## triclinic Cl$_{14}$FeNa (P1)
r2SCAN+rVV10 results
volume: 25.7 Å^3/atom